Computed values

Task: estimate the GGA-PBE result for the point defect Cl(O) (next to 3 W) in WMoO₄ (P6̄m2) (25% Cl substitution) (remark: doubtful).
Answer: net μ_spin per cell 0.112 μ_B and maximum local spin moment 0.093 μ_B

Q: What does GGA-PBE give for a neutral Fe vacancy in Sr2FeH6 (Fm-3m) (36-atom cell)?
A: The net μ_spin per cell is 2.001 μ_B and the maximum local spin moment is 0.736 μ_B.

Q: What does r²SCAN give for Pb substituting for Sc in zinc-blende ScN (F-43m) (1 in 16)?
A: The net μ_spin per cell is 1 μ_B and the maximum local spin moment is 0.158 μ_B.

Task: estimate the GGA-PBE result for the point defect Hᵢ⁰ in diamond (carbon) (supercell of 32 atoms).
Answer: net μ_spin per cell 1 μ_B and maximum local spin moment 0.124 μ_B

Task: estimate the GGA-PBEsol result for the point defect Al(Si) (site 2 of 2) in HfZrSi₂O₈ (I4̄m2) (on 1 of 6 sublattice sites) (remark: doubtful).
Answer: net μ_spin per cell 0.483 μ_B and maximum local spin moment 0.043 μ_B

Q: What does PBE+U give for the point defect V(Al)⁰ in La₂FeAlO₆ (R3̄) (supercell of 40 atoms)?
A: The net μ_spin per cell is 17 μ_B and the maximum local spin moment is 4.264 μ_B.

Q: What does PW91 give for the point defect Hf(La)⁰ in LaYHf₂O₇ (Imma) (supercell of 44 atoms) (remark: doubtful)?
A: The net μ_spin per cell is 0.112 μ_B and the maximum local spin moment is 0.023 μ_B.

Task: estimate the LDA result for the point defect Nb(W) in tetragonal tungsten trioxide (P4/ncc) (on 1 of 8 sublattice sites) (remark: doubtful).
Answer: net μ_spin per cell 0.380 μ_B and maximum local spin moment 0.044 μ_B

Q: What does GGA-PBE give for the point defect Ge(Ga) in La₂GaAlO₆ (R3̄) (on 1 of 4 sublattice sites)?
A: The net μ_spin per cell is 0.999 μ_B and the maximum local spin moment is 0.343 μ_B.

Q: What does LDA give for the point defect Ge(P) (next to 2 Al and 2 Ga) in GaAl₃N₂P₂ (Pm) (on 1 of 8 sublattice sites) (remark: doubtful)?
A: The net μ_spin per cell is 0.326 μ_B and the maximum local spin moment is 0.107 μ_B.

Task: estimate the LDA result for the point defect V(Al)⁰ (site 1 of 3) in Al₃B₅N₈ (Cm) (supercell of 32 atoms) (remark: doubtful: the moment doesn't fit the electron count, so bands are partly filled on this k-mesh).
Answer: net μ_spin per cell 1.125 μ_B and maximum local spin moment 0.269 μ_B

Q: What does GGA-PBE give for the point defect Al(Hf) (site 1 of 2) in HfSeS (P3m1) (on 1 of 8 sublattice sites) (remark: doubtful)?
A: The net μ_spin per cell is 0.000 μ_B and the maximum local spin moment is 0.000 μ_B.